Computed values

CuZrSbO5 [P1]
functional: r2SCAN+rVV10
heat of formation: -2.02 eV/atom

Ca₃O₂ [Fddd]
functional: r2SCAN
net spin moment: 0.00 μ_B/atom

Sn3Se7 [C2/m]
functional: r2SCAN+rVV10
net spin moment: 0.00 μ_B/atom

Zn2ScGaS5 [R3m], (10-11) surface
functional: r2SCAN+rVV10
remark: perhaps lowered by a distortion
specific surface energy: 0.43 J m⁻²

BaLaMnF7 [P-1]
functional: r2SCAN+U
mean atomic volume: 15.8 Å³ per atom

MnGeSbO₆ [Pmn2₁]
functional: r2SCAN+U
calculated density: 5.95 g/cm^3
energy above the lowest-energy combination of other phases: 96 meV per atom
D(EF): 0.05 per eV per atom

CsCrN2 [Fd-3m]
functional: r2SCAN
mean atomic volume: 17.2 Å³ per atom

TiW₄Si₃ [I4/mcm], (001)-oriented surface
functional: r2SCAN
specific surface energy: 2.35 J m⁻²

Zn₆In₃GaAl₂S₁₅ [P31m]
functional: HSE06, on optB86b-vdW's cells
HSE06 band gap change under 1% in-plane tensile strain: -87 meV

WO(BO₃) [Cmm2]
functional: r2SCAN+U
calculated density: 5.72 g/cm^3
energy above the lowest-energy combination of other phases: 90 meV per atom

Cd₃Be₂O₅ [Cmc2₁]
functional: r2SCAN
mean atomic volume: 11.4 Å³ per atom

NbMoO₄ [Pca2₁]
functional: r2SCAN+U
mean atomic volume: 12.0 Å³ per atom